DFT results

optB88-vdW//r2SCAN+rVV10 predicts that the reaction [C2F3O2]* + Ru(tmm)(CO)3 → [C2F3O2]Ru(tmm)(CO)2* + CO (Ru(tmm)(CO)3 = tricarbonyl(trimethylenemethane)ruthenium) at a full inhibitor layer of CF3COOH (bound by CF3COOH → C2O2F3* + ½ H2; 6.3 per nm²) on clean (0001) surface of ruthenium (surface cell area 1.57 nm²) (remark: not checked against measurements; a higher saddle may lie on the way; a spectator ligand has slipped on or left its metal) has an apparent activation energy relative to the separated reactants of 2.57 eV and a barrier height measured from the adsorbed state of 3.02 eV.

rev-vdW-DF2//r2SCAN+rVV10 predicts that the reaction O-H* + MoO2Cl2 → O-MoO2Cl* + HCl at a full inhibitor layer of (dimethylamino)trimethylsilane (bound by SiMe3(NMe2) + H* → SiC3H9* + C2H7N; 2.7 per nm²), less one molecule per cell, on a-Al2O3 (7.2 OH/nm²) (surface cell area 1.11 nm²) (remark: not checked against measurements; one patch of a glass that a learned potential made; the slab has a lower form) has an apparent activation energy relative to the separated reactants of -0.57 eV, a barrier height measured from the adsorbed state of 0.68 eV, a ΔE_rxn (separated reactants → adsorbed products) of -0.96 eV and a reaction energy including product desorption, relative to the separated reactants of -0.69 eV.

HSE06-D3(BJ)//r2SCAN+rVV10 predicts that the reaction O-H* + Ru(cymene)(chd) → O-Ru(cymene)(chd·H)* (Ru(cymene)(chd) = (1,3-cyclohexadiene)(p-cymene)ruthenium) at a full inhibitor layer of acetic acid (bound by AcOH + OH* → C2H3O2* + H2O; 3.4 per nm²), less one molecule per cell, on a-SiO2 (4.1 OH/nm²) (surface cell area 1.45 nm²) (remark: not checked against measurements; an unconfirmed saddle; one patch of a glass that a learned potential made; the slab has a lower form) has an apparent activation energy relative to the separated reactants of -0.21 eV, a barrier height measured from the adsorbed state of 0.78 eV and a ΔETS, inhibited minus uninhibited surface, each at its best site of 0.44 eV.

rev-vdW-DF2//r2SCAN+rVV10 predicts that the reaction [C6H3N3]H* + RuO4 → [C6H3N3]ORuO2(OH)* at a full inhibitor layer of benzotriazole (bound by benzotriazole → C6H4N3* + ½ H2; 5.0 per nm²) on pristine TiN(100) (surface cell area 1.78 nm²) (remark: not checked against measurements; from a constrained structure, not a true saddle; the true top may be higher) has an apparent activation energy relative to the separated reactants of 0.04 eV.

HSE06-D3(BJ)//r2SCAN+rVV10 predicts that the reaction Mo(CO)6 → MoC6O6(NH2)* (in which the surface's Si-N bond parts, with what it took from the surface in brackets) at a full inhibitor layer of butyltrihydroxysilane (bound by Si(nBu)(OH)3 + NH2* → SiC4H11O3* + NH3; 3.4 per nm²) on a-Si3N4 slab terminated by NH2 (4.3 nm⁻²) and NH (4.3 nm⁻²) (surface cell area 1.16 nm²) (remark: not checked against measurements; from a constrained structure, not a true saddle; its edge-sharing tetrahedra may be unusually reactive; one patch of a glass that a learned potential made; the slab has a lower form) has an apparent activation energy relative to the separated reactants of 3.96 eV, a barrier height measured from the adsorbed state of 4.49 eV and a ΔETS, inhibited minus uninhibited surface, each at its best site of 3.08 eV.

rev-vdW-DF2//r2SCAN+rVV10 gives the reaction HfCp(NMe2)3 → C11H22HfN3* + H* (by C-H scission; HfCp(NMe2)3 = (cyclopentadienyl)tris(dimethylamido)hafnium) at a full inhibitor layer of 1,3-dimethylimidazol-2-ylidene (bound by IMe → C5H7N2* + ½ H2; 3.4 per nm²) on clean (110) surface of tungsten (surface cell area 1.48 nm²) (remark: not checked against measurements; an unconfirmed saddle) an apparent activation energy relative to the separated reactants of 1.29 eV, a barrier height measured from the adsorbed state of 2.00 eV and a ΔETS, inhibited minus uninhibited surface, each at its best site of 3.96 eV.

r2SCAN+rVV10 predicts that the reaction Hf(NMe2)4 → Hf(NMe2)3* + NMe2* (Hf(NMe2)4 = tetrakis(dimethylamido)hafnium) at a full inhibitor layer of methanesulfonic acid (bound by MeSO3H → CH3SO3* + ½ H2; 5.4 per nm²) on bare Cu(111) (1.48 nm² cell) (remark: not checked against measurements; a lower path may exist; the inhibitors move aside, over an unknown barrier; the reference layer relaxed to a lower form) has an apparent activation energy relative to the separated reactants of 0.77 eV and a barrier height measured from the adsorbed state of 1.41 eV.

HSE06-D3(BJ)//r2SCAN+rVV10 predicts that the reaction O-H* + Hf(MeCp)2Me2 → O-Hf(MeCp)Me2* + MeCpH (Hf(MeCp)2Me2 = dimethylbis(methylcyclopentadienyl)hafnium) at a full inhibitor layer of acetic acid (bound by AcOH + OH* → C2H3O2* + H2O; 6.7 per nm²), less one molecule per cell, on a-HfO2 (6.7 OH/nm²) (surface cell area 1.19 nm²) (remark: not checked against measurements; a higher saddle may lie on the way; a surface atom is drawn up, over an unknown barrier; from a constrained structure, not a true saddle; one patch of a glass that a learned potential made; the true top may be higher) has an apparent activation energy relative to the separated reactants of 1.69 eV, a barrier height measured from the adsorbed state of 2.52 eV and a ΔETS, inhibited minus uninhibited surface, each at its best site of 1.86 eV.